| Crystal | Symmetry | Case | Functional | Remark | Result |
|---|---|---|---|---|---|
| Cs–Lu pair (neutral atoms, isolated) | - | most stable electronic state found, plus sign indicates excess positive charge on the Lu side | scalar-relativistic r2SCAN | - | dipole moment (1.5 Å apart) -0.17 D; dipole moment (1.6 Å apart) -0.64 D; dipole moment (1.8 Å apart) -1.79 D; dipole moment (2 Å apart) -2.40 D; dipole moment (2.2 Å apart) -3.15 D; dipole moment (2.4 Å apart) -4.15 D |
| InGaZnO4 (amorphous, quench rate = 3 K/ps) | - | O atom (of a hydroxyl; neighbours Ga at 1.97 Å (which has 4 O), In at 2.19 Å (6 O); H at 0.969 Å; 0.97 Å from the defect) at interstitial H (charge -1; as a hydroxyl; nearest metals Ga at 2.4 Å, Ga at 2.5 Å, Zn at 2.5 Å, Ga at 2.8 Å and In at 2.8 Å) | r2SCAN meta-GGA | such values missed their lab check; a learned potential made the glass; the structure isn't a minimum in HSE06; metals trap two of the electrons, and in HSE06 such forms are almost never as stable as charge +1; includes a lasting rearrangement of the glass | quadrupole coupling C_Q of ¹⁷O -6.56 MHz; field-gradient asymmetry η 0.68 |
| bare Si(100) slab with buckled Si–Si dimers in p(2×2) periodicity | - | SiHCl3 adsorbed, cell footprint 1.18 nm² | transition-state theory on rev-vdW-DF2//r2SCAN+rVV10 | this method missed its lab check on desorption | Arrhenius activation energy of molecular desorption (250 °C) 0.32 eV; log10 of the rate constant of molecular desorption in s⁻¹ (150 °C) 11.9; log10 of the rate constant of molecular desorption in s⁻¹ (250 °C) 12.7 |
| a-HfO2 slab with 6.7 surface OH per nm² | - | reaction MoO2Cl2 → MoO2Cl* + Cl* at a full inhibitor layer of (dimethylamino)trimethylsilane (bound by SiMe3(NMe2) + H* → SiC3H9* + C2H7N; 2.5 per nm²), less one molecule per cell,, cell footprint 1.19 nm² | r2SCAN+rVV10 | not checked against measurements; one patch of a glass that a learned potential made | reaction energy (from the separated reactants to the adsorbed products) -1.80 eV |
| Hf(OMe)4 adsorbed on hydroxylated monoclinic ZrO2(-111), with 4.5 bridging OH per nm² | - | adsorbed without dissociation, 0.75/nm² | r2SCAN+rVV10 | a bond of the surface opens | deformation energy of the surface 1.39 eV; deformation energy of the adsorbate 2.24 eV; interaction energy of the deformed adsorbate and surface -7.80 eV; nonlocal dispersion term of the adsorption energy -0.81 eV |
| otherwise H-passivated Ge(110) surface | - | reaction SiHCl3(g) → SiHCl2* + Cl* (dissociative adsorption) at two bonded surface atoms (bare Ge and bare Ge), cell cross-section 1.36 nm² parallel to the surface | HSE06-D3(BJ)//r2SCAN+rVV10 with a ωB97M-V cluster correction | r2SCAN+rVV10 missed its lab check on barriers | activation barrier (from the adsorbed state) 0.55 eV; transition-state energy (relative to the separated reactants) 0.06 eV; reverse barrier 1.80 eV; overall barrier (largest rise from any state to a later one) 0.55 eV |
| the reaction CH3C(C)C(CH2)CH2* + O* → CH3C(C)C(CH)CH2* + OH* on Ru(10-15) | - | - | optB88-vdW//rev-vdW-DF2 | the same calculation in rev-vdW-DF2 missed its lab check; a much lower path may exist | activation barrier from the separately adsorbed reactants 2.04 eV |
| α-quartz SiO2 | P3221 | interstitial Ag, charge 0, spin 1/2, about C2 symmetry, nucleus: O with 2 Si at 1.60 to 1.63 Å, 3.68 Å from the atom with the most spin, mean of 2 alike | r2SCAN on HSE06 geometries | this charge is never the stable one; in a test radical the isotropic part was over 25% off the all-electron value | isotropic ¹⁷O hyperfine coupling a -9.92 MHz; axial ¹⁷O hyperfine coupling b (A∥ = a + 2b) -1.61 MHz |
| the reaction AlCl2* → AlCl* + Cl* on Al-terminated θ-CuAl2(001) | - | - | r2SCAN+rVV10//rev-vdW-DF2 | this method puts whole depositions too far uphill | reaction energy (each species adsorbed separately) 0.35 eV |
| rutile SnO2 | P42/mnm | N on O's site, charge 0, spin 1/2, about C2v symmetry, nucleus: O with 3 Sn at 2.04 to 2.08 Å, 2.66 Å from the atom with the most spin | PBEsol on HSE06 geometries | - | isotropic ¹⁷O hyperfine coupling a 5.25 MHz; axial ¹⁷O hyperfine coupling b (A∥ = a + 2b) -2.13 MHz; quadrupole coupling eQVzz/h of ¹⁷O 5.99 MHz; net spin on the atom (in its Voronoi cell) 0.007 electrons |
| ordered Hf0.5Zr0.5O2 | Pc | V(O)-V(Hf) complex, polar orthorhombic phase, Hf and Zr in alternate (001) planes, charge -3, spin 1/2, on the O site with 2 Hf and 1 Zr at a mean 2.11 Å, about C1 symmetry, nucleus: O with 1 Hf at 1.94 Å and 1 Zr at 1.99 Å, 3.07 Å from the atom with the most spin | PBEsol on HSE06 geometries | - | isotropic ¹⁷O hyperfine coupling a -8.17 MHz; axial ¹⁷O hyperfine coupling b (A∥ = a + 2b) -1.15 MHz; quadrupole coupling eQVzz/h of ¹⁷O -0.87 MHz; net spin on the atom (in its Voronoi cell) 0.034 electrons |
| gaseous ReOCl | - | name: chlorooxorhenium | CCSD(T)//ωB97X-D3(BJ) | not checked against measurements | vertical ionization energy 8.97 eV; adiabatic ionization energy 8.97 eV; vertical electron affinity 1.82 eV; adiabatic electron affinity 2.22 eV; anion vertical detachment energy 2.37 eV |